LDA run on hexagonal NbTiC2 (space group P-6m2) finished: computed E_gap = 0.00 eV
r²SCAN+SOC run on orthorhombic GaInNb (space group Cmcm) finished: computed E_gap = 0.00 eV
r²SCAN run on rhombohedral HfZnN2 (space group R-3m) finished: computed E_gap = 1.58 eV
GLLB-SC run on tetragonal Ca2SrNP (space group P4/mmm) finished: computed E_gap = 1.95 eV